CdSnSbAs in Cc, no. 9
functional: HSE06+D3
magnetic moment: 0.00 μB/atom

Ca3YTe4 in Cmmm, no. 65, (0 0 1) face, sites: 1
functional: RPA, on RPBE's structures
adsorption energy of H in the RPA: -1.36 eV

Sb2AsSe in Cm, no. 8
functional: r²SCAN+D4
calculated band gap: 0.00 eV

CoNb4Se8 in P6_3/mmc, no. 194
functional: r²SCAN
bulk modulus: 67 GPa

Ta4BeB3 in Pmm2, no. 25, (0 0 1) face
functional: the study of adsorption in BEEF-vdW (on RPBE's structures)
spread of the adsorption energy of O over BEEF-vdW's ensemble: 0.22 eV

PrIrGe in Pnma, no. 62, (1 0 1) face
functional: RPBE
adsorption energy of C by RPBE: 2.79 eV

ScS2 in P2_1/c, no. 14, spin-unpolarized
functional: r²SCAN+rVV10
formation energy: -1.71 eV/atom

Sc6Sb5Se in C2/m, no. 12, (1 0 -1) face
functional: r²SCAN
work function: 3.96 eV

Ti6C2N in C2/m, no. 12, (2 0 -1) face
functional: r²SCAN
surface energy: 2.39 J/m2

YRh3In2 in P-3m1, no. 164
functional: r²SCAN
bulk modulus: 150 GPa

Ag24SeS7F8 in R3, no. 146
functional: r²SCAN
magnetic moment: 0.00 μB/atom

SrPd5Sn3 in Cmcm, no. 63, (0 0 1) face
functional: RPBE
surface energy: 0.76 J/m2

ZrSi2O6 in C2/c, no. 15
functional: HSE06 with spin-orbit coupling where it matters, over all directions
electron effective mass: 6.81 m_e

Ca5ZnO6 in C2, no. 5, (1 0 1) face
functional: r²SCAN+rVV10
ionization potential: 4.14 eV

Zr2CuSb3 in P-4m2, no. 115
functional: r²SCAN
density: 7.63 g/cm³
energy above competing phases: 65 meV/atom
cohesive energy: 4.35 eV/atom
states at Fermi level: 0.45 per eV per atom

La12Ni6Zn in Im-3
functional: r²SCAN
density: 6.61 g/cm³
energy above competing phases: -2 meV/atom
cohesive energy: 4.26 eV/atom
states at Fermi level: 0.90 per eV per atom

Sr24HfTi7O40 in I-4m2
functional: r²SCANh
density: 4.95 g/cm³
energy above competing phases: 89 meV/atom

ordered Sr2Sn0.125Si0.875O4 in P1, no. 1, window: 600 780
functional: r²SCAN
strongest Raman line between 600 and 780 cm⁻¹: 775 cm⁻¹
scattering efficiency of the strongest Raman line between 600 and 780 cm⁻¹: 17.9 10⁻⁹ per cm and steradian
scattering efficiency of all the Raman lines between 600 and 780 cm⁻¹, longitudinal ones aside: 36.1 10⁻⁹ per cm and steradian
share of the strongest Raman line between 600 and 780 cm⁻¹ in the spectrum's area: 11 %
highest vibration at Γ, without the longitudinal shift: 976 cm⁻¹

Pt7InSi2 in I4/mmm
functional: r²SCAN
magnetic moment: 0.00 μB/atom

Ho5Ni2Bi in I4/mcm, no. 140, (0 0 1) face
functional: r²SCAN
adsorption energy of whole CH4 in r2SCAN: -0.09 eV

Cu6Zn3Sn3Se4S8 in Cm, interstitial As
functional: the study of a defect (r²SCAN, against HSE06's band edges)
defect's formation energy in mid-gap, under the growth that favours it: 2.95 eV
interstitial's formation energy in mid-gap, from its element: 2.95 eV

Cu2GeTe2Se in Imm2
functional: r²SCAN
formation energy: -0.16 eV/atom

Cd7Ga in P-6m2, no. 187
functional: GGA-PBEsol
magnetic moment: 0.00 μB/atom

AgZn2InPo4 in I-42m, no. 121
functional: RPBE
adsorption energy of H by RPBE: 1.13 eV

ordered CdTe0.2Se0.8 in R3m, no. 160
functional: G₀W₀@r²SCAN (with r²SCAN's spin-orbit coupling added)
calculated least direct gap by G0W0 with spin-orbit coupling: 0.81 eV
calculated excess of the least direct gap over the band gap by G0W0 with spin-orbit coupling: 0.00 eV

AgHg2GaS4 in I-42m, no. 121, (0 0 1) face
functional: HSE06, as a correction to r²SCAN+rVV10
ionisation energy by HSE06: 5.95 eV
electron affinity by HSE06: 4.73 eV

ordered CdSe0.75S0.25 in Pmn2_1, no. 31, Cu substituting for Cd
functional: the study of a defect (r²SCAN+rVV10, along one configuration coordinate)
width of the defect's emission band at half its height, at 300 K: 0.24 eV
defect's Huang-Rhys factor: 11.0

ZnWO4 in P2/c, no. 13, (0 1 0) face
functional: the study of adsorption in HSE06+D4 (starting from r²SCAN's structures)
adsorption energy of OH by HSE06+D4: 2.37 eV

ordered ZnTe0.8S0.2 in Imm2, no. 44
functional: HSE
calculated least direct gap: 1.99 eV
calculated band gap with spin-orbit coupling: 1.79 eV

stannite Cu2HgGeS4, (0 0 1) face
functional: r²SCAN
remark: on (001), O next to Cu, H to S
barrier to splitting adsorbed H2O in r2SCAN: 1.71 eV
barrier to splitting gaseous H2O in r2SCAN: 1.29 eV
energy of H2O's fragments side by side in r2SCAN: 1.24 eV
transition-state energy for splitting H2O in r2SCAN: 1.295 eV

ordered Zr0.75Ti0.25N in R-3m, no. 166, native N interstitial
functional: r²SCAN
binding energy of one added N atom: -2.92 eV
volume that one added N atom takes up: 11.8 Å³
change of the cell's net moment with one N atom added: 0.00 μB

Cs2NaYCl6 in Fm-3m, (111) surface
functional: r²SCAN+rVV10
remark: about 1.4 eV more on a face of like energy
semilocal electron affinity: 0.70 eV
semilocal ionisation energy: 6.29 eV